DFT results

According to rev-vdW-DF2, the reaction Ti(CH3CH(CH3)O)3(NH3)* → Ti(CH3CH(CH3)OH)(CH3CH(CH3)O)2(NH2)* on N/Ti-terminated TiN(100) (remark: this method missed its lab check) has a forward barrier E_a,fwd, referenced to the adsorbed reactant of 0.87 eV.
At the rev-vdW-DF2 level, the reaction Mo((CH3)3CN)2(N(CH3)2)2(NH)* → Mo((CH3)3CN)2(HN(CH3)2)(N(CH3)2)N* on Mo/N-terminated β-Mo2N(001) (remark: this method missed its lab check; further bonds break past the saddle) shows a forward barrier E_a,fwd, referenced to the adsorbed reactant of 0.89 eV.
At the RPBE//rev-vdW-DF2 level, the surface reaction CH₃CHCH₂_ads → CH₃CHCH_ads + H_ads on single-crystal Ru(0001) shows a forward barrier E_a,fwd, referenced to the adsorbed reactant of 0.25 eV and an apparent activation barrier, referenced to the gas-phase reactant of -0.10 eV.
According to RPBE//rev-vdW-DF2, the reaction MoOI2* → MoI2* + O* on Mo(111) (remark: a bond is so stretched that an adsorbate may be little more than its pieces) has a forward barrier E_a,fwd, referenced to the adsorbed reactant of 0.63 eV.
At the rev-vdW-DF2 level, Ta(CH₃)Cl* → Ta(CH₃)* + Cl* on the N-terminated ε-TaN(101̄1) surface (remark: this method missed its lab check) shows a forward barrier E_a,fwd, referenced to the adsorbed reactant of 0.63 eV.
According to rev-vdW-DF2, the H-elimination step cyclo[CH₂CH₂CH₂CH₂CH]* → cyclo[CH₂CH₂CH₂CHCH]* + H* on an Ir(111) slab (remark: this method missed its lab check) has a forward barrier E_a,fwd, referenced to the adsorbed reactant of 0.32 eV.
At the r2SCAN+rVV10//rev-vdW-DF2 level, the surface reaction RhCl₂_ads → RhCl_ads + Cl_ads on single-crystal Rh(111) (remark: the same calculation in rev-vdW-DF2 missed its lab check; the slab's lower magnetic state isn't used) shows a forward barrier E_a,fwd, referenced to the adsorbed reactant of 0.32 eV.
According to rev-vdW-DF2, cleavage of oxygen from surface-bound MoO₂I₂, with MoOI₂ and O both staying adsorbed, on tetragonal MoSi₂(112) terminated by silicon (remark: this method missed its lab check; the surface itself rearranges) has a forward barrier E_a,fwd, referenced to the adsorbed reactant of 0.23 eV and an apparent activation barrier, referenced to the gas-phase reactant of -3.05 eV.
According to rev-vdW-DF2, surface decomposition of SiClI* to SiCl* + I* on the Si termination of TiSi₂(111) in the C54 phase (remark: this method missed its lab check) has a forward barrier E_a,fwd, referenced to the adsorbed reactant of 0.43 eV.
According to r2SCAN+rVV10//rev-vdW-DF2, the surface reaction SiH₂I_ads → SiH₂_ads + I_ads on single-crystal Cu(111) (remark: the same calculation in rev-vdW-DF2 missed its lab check; the top lies below the separated reactants or products) has a forward barrier E_a,fwd, referenced to the adsorbed reactant of -0.03 eV.
At the optB88-vdW//rev-vdW-DF2 level, the splitting of surface-bound BO into adsorbed boron and oxygen atoms on Co/Si-terminated CoSi(100) (remark: the same calculation in rev-vdW-DF2 missed its lab check) shows a forward barrier E_a,fwd, referenced to the adsorbed reactant of 1.70 eV.
At the optB88-vdW//rev-vdW-DF2 level, *NH₂ → *NH + *H on the Al/Ir-terminated IrAl(110) facet (remark: the same calculation in rev-vdW-DF2 missed its lab check) shows a forward barrier E_a,fwd, referenced to the adsorbed reactant of 1.05 eV.
At the r2SCAN+rVV10//rev-vdW-DF2 level, the reaction CH* → C* + H* on Si-terminated PtSi(011) (axes b < a < c) (remark: the same calculation in rev-vdW-DF2 missed its lab check; the surface itself rearranges) shows a forward barrier E_a,fwd, referenced to the adsorbed reactant of 2.27 eV.